Calculated properties

1. Ag6Al5InO12 in P-31m: GGA-PBE (remark: doubtful: it includes the strain energy of another functional's geometry) ΔH$_{mix}$ relative to AgInO$_{2}$ (P63/mmc) and AgAlO$_{2}$ (P63/mmc) 30.20 meV atom⁻¹